Computed values

When Ga on Al's site next to a vacancy of N in wurtzite AlN (space group P63mc) (charge +3) is calculated with r2SCAN, the Bader charge of N (mean over 3 atoms 2.3 Å from the defect's centre) is -2.12 e, the Bader charge of Al (mean over 2 atoms 2.9 Å from the defect's centre) is 2.34 e, the Bader charge of Al (one atom 3.0 Å from the defect's centre) is 2.42 e, the Bader charge of Al (one atom 3.2 Å from the defect's centre) is 2.39 e, the Bader charge of N (mean over 2 atoms 3.3 Å from the defect's centre) is -2.40 e and the Bader charge of Al (mean over 2 atoms 3.6 Å from the defect's centre) is 2.41 e.